Calculated properties

| Compound | Space group | System | Theory | Remark | Result |
|---|---|---|---|---|---|
| diffusion of Cl atoms along the Σ5 (310) symmetric tilt grain boundary ([001] tilt axis) in bcc Mo | - | - | RPBE | the same calculation in r2SCAN missed its lab check | E(substitutional Cl) − E(most stable Cl state there) 0.00 eV; energy of the Cl interstitial/interstitialcy relative to the lowest-energy Cl configuration there 0.20 eV |
| aqueous equilibrium [Ga(H2O)6]³⁺ + C10H12N2O8⁴⁻ ⇌ [Ga(C10H12N2O8)]⁻ + 6 H2O | - | ligand, in any protonation state: ethylenediaminetetraacetate | r2SCAN-D4/SMD//B3LYP-D4 with 12 explicit outer waters | the same calculation in ωB97M-V/SMD missed its lab check; the method's mean absolute error on like measurements is 1.9 log units; a structure keeps a stray imaginary mode | log₁₀ K_bind (25 °C) 38.0 |
| formation of the SiCl2I⁺/Br⁻ ion pair in electron collisions with free SiCl2BrI molecules | - | - | ωB97M-V//ωB97X-D3(BJ) | not checked against measurements | thermochemical threshold at 0 K 8.09 eV |
| Cu adatom on Al/Cu-terminated D513 Cu2Al3(11-20) | - | surface reconstruction not considered | DFT (r2SCAN) | this method missed its lab check on pure metals' adatoms; this ideal face wouldn't be stable in equilibrium; the path runs obliquely to this direction | E_m (∥ [001]) 1.63 eV; migration energy barrier transverse to [001] 1.63 eV |
| c-silicon | - | substitutional B adjacent to interstitial Cr, charge +1, spin 2, about Cs symmetry, nucleus: Si with 4 Si at 2.35 to 2.46 Å and 1 Cr at 2.47 Å, 2.47 Å from the atom with the most spin, mean of 2 alike | PBEsol on HSE06 geometries | - | Voronoi atomic spin population ρ 0.103 electrons |
| gas-phase reaction TaF4(OiPr) → TaF4(OH) + propene | - | - | transition-state theory on PBE0-D3(BJ) | not checked against measurements | decadic logarithm of k∞ in s⁻¹ at a temperature of 200 °C -7.4; decadic logarithm of k∞ in s⁻¹ at a temperature of 300 °C -3.8; decadic logarithm of k∞ in s⁻¹ at a temperature of 400 °C -1.3 |
| 3C-silicon carbide | F-43m, no. 216 | interstitial H, 3C polytype, -1 charge state, T_d symmetry | RPBE at r2SCAN's lattice | - | average distance between the defect H atom and 4 neighboring Si atoms 1.816 angstrom |
| clean monoclinic HfO2(-111) surface | - | Cl atom (bonded to 2 Hf of the surface) of reacted SiCl4 (split into Cl3Si (on Hf and O) and Cl (on Hf)), adsorbate coverage of 0.76 per nm² | r2SCAN ΔSCF on r2SCAN+rVV10 geometries | not checked against measurements; other products may be lower | ΔBE(Cl 2p3/2) vs. Cl bonded to Si in SiCl4(g) -3.23 eV; Cl 2p3/2 initial-state shift vs. Si-bound Cl in SiCl4(g) -1.52 eV; final-state relaxation contribution to the Cl 2p3/2 chemical shift from chlorine bonded to silicon in the free SiCl4 molecule -1.71 eV |